transition-state theory on RPBE//r2SCAN+rVV10 predicts that the etch step (*O)SiF3 + Cl(g) → *O• + SiClF3(g) (Cl• breaking the last Si-O back bond, from the Si side; once the site has reacted with 2 HF) on amorphous SiO2 with 4.1 F per nm² (at a site where one Si atom starts bonded to F at 1.56, F at 1.57, F at 1.57, O at 1.60 Å, 1.45 nm² cell) (remark: r2SCAN+rVV10 missed its lab check on barriers; one patch of a glass that a learned potential made; one site of one small amorphous model; semilocal DFT tends to lower or remove radicals' barriers; the surface is metastable, as it has a lower form; without the halogen atom's spin-orbit coupling) has a log10 of the rate of crossing the barrier in s⁻¹ (from the gas at 1 Torr, per free site, 25 °C) of -19.3, a log10 of the rate of crossing the barrier in s⁻¹ (from the gas at 1 Torr, per free site, 250 °C) of -9.3 and a log10 of the rate of crossing the barrier in s⁻¹ (from the gas at 1 Torr, per free site, 600 °C) of -3.9.